According to r²SCAN, a Ga atom (bonded to 4 O; 3.19 Å from the defect) at interstitial H (charge -1; as H on metal; nearest metals In at 1.9 Å, In at 1.9 Å, Ga at 3.2 Å, Ga at 3.2 Å and Zn at 3.3 Å) in amorphous InGaZnO4 of low density (4.75 g/cm³) (remark: not checked against measurements; a learned potential made the glass; usually not the lowest form at this charge; includes a lasting rearrangement of the glass; without the cell's charged background, about 0.2 eV higher per unit of positive charge; with the core hole its sign may differ) has a Ga 1s XPS binding energy shift (initial-state approximation) referenced to the mean of all Ga sites in the defect-free film of -0.03 eV and a Ga 1s BE shift (initial state only, same atom, defective minus pristine) of 0.04 eV.